Calculated properties

CdZnSn2O6 (space group R3), -1.5% uniaxial strain along [11-20], other dimensions held by DFT (r2SCAN) -> uniaxial stress σ (positive in tension) -4.496 GPa
hexagonal lutetium gallium oxide (LuGaO₃) (space group P6₃/mmc, hexagonal), -3.6% strain along [11̄00], no Poisson relaxation by DFT (PBEsol) -> uniaxial stress σ (positive in tension) -10.84 GPa
orthorhombic niobium vanadium oxide (NbVO₅) (space group Pmn2₁, orthorhombic), -3% strain along [010], no Poisson relaxation by DFT (r2SCAN) -> uniaxial stress σ (positive in tension) -6.152 GPa
CoCu (space group P-6m2), -1.6% uniaxial strain along [11-20] by DFT (PBEsol) (remark: doubtful) -> uniaxial stress σ (positive in tension) -4.205 GPa
Sn2GeTe3 (space group P-3m1), -1% uniaxial strain along [0001] by DFT (PBEsol) -> uniaxial stress σ (positive in tension) -0.399 GPa
Mn6SnGeC2 (space group P4/mmm), +2% uniaxial strain along [001] by DFT (PBE) (remark: doubtful) -> uniaxial stress σ (positive in tension) 5.712 GPa
orthorhombic intermetallic Co₂PtPd (space group Cmmm, orthorhombic), uniaxial strain ε = -2% along [001] by EAM (force field) -> uniaxial stress σ (positive in tension) -3.847 GPa
orthorhombic gallium aluminum indium antimonide (Ga₂AlInSb₄) (space group Pmm2, orthorhombic), uniaxial strain ε = +4.5% along [010] by DFT (PBE) -> uniaxial stress σ (positive in tension) 2.616 GPa
orthorhombic indium gallium nitride (InGaN₂) (space group Pmc2₁, orthorhombic), -1.5% strain along [001], no Poisson relaxation by DFT (PBE) (remark: doubtful) -> uniaxial stress σ (positive in tension) -4.098 GPa
monoclinic GeSiO₄ (space group P2₁, monoclinic), uniaxial strain ε = -1.5% along [100] by rigid-ion Morse (force field) -> uniaxial stress σ (positive in tension) -0.446 GPa
orthorhombic gallium aluminum antimonide (Ga₂AlSb₃) (space group Imm2, orthorhombic), uniaxial strain ε = +3% along [100] by vdW-DF-cx -> uniaxial stress σ (positive in tension) 2.084 GPa
orthorhombic barium copper fluoride (BaCuF₄) (space group Cmc2₁, orthorhombic), +2% strain along [100], no Poisson relaxation by DFT (PBEsol) (remark: doubtful) -> uniaxial stress σ (positive in tension) 1.725 GPa
orthorhombic Pb₃CdSeTe₃ (space group Pmmm, orthorhombic), uniaxial strain ε = -1.2% along [010] by DFT (PBEsol) -> uniaxial stress σ (positive in tension) -1.533 GPa
orthorhombic iron boride (FeB) (space group Pnma, orthorhombic), uniaxial strain ε = -3% along [100] by DFT (PBEsol) (remark: doubtful) -> uniaxial stress σ (positive in tension) -4.998 GPa
tetragonal intermetallic Pt₂CuAl (space group P4/mmm, tetragonal), uniaxial strain ε = +1.5% along [110] by DFT (LDA) (remark: doubtful) -> uniaxial stress σ (positive in tension) 3.370 GPa
trigonal Ge₂BiGaTe₅ (space group P3m1, trigonal), uniaxial strain ε = +3% along [11̄00] by r2SCAN+rVV10 -> uniaxial stress σ (positive in tension) 0.796 GPa